* BaTe4O9 (C2/c): r2SCANh electronic permittivity 3.88